Computed values

1. low-density non-crystalline InGaZnO4 (mass density 5.24 g/cm³), O atom (neighbours Ga at 1.91 Å (which has 4 O), Zn at 1.92 Å (4 O), Ga at 1.94 Å (4 O), Zn at 2.43 Å (4 O); 2.71 Å from the defect) at an O vacancy (charge +2; the missing O was bonded to 2 In and 2 Zn; nearest metals In at 2.0 Å, Zn at 2.2 Å, Zn at 2.3 Å, Ga at 3.4 Å and Ga at 3.8 Å), 1 eV smearing, energy calibration from the experimental ZnO peak position: LAK with a full core hole on r2SCAN geometries (remark: such values missed their lab check; a learned potential made the glass; includes a lasting rearrangement of the glass) rising-edge energy at 0.25 Mb in the O K-edge absorption spectrum 532.32 eV, O K-edge XAS centroid (528–548 eV) 538.87 eV, O K-edge XAS peak position (1st of 4 peaks) 534.2 eV, energy of the 2nd of 4 peaks in the O K-edge XANES 538.7 eV, hν at O K-edge XAS peak 3 of 4 542.4 eV, energy of the 4th of 4 peaks in the oxygen K-edge X-ray absorption spectrum 545.0 eV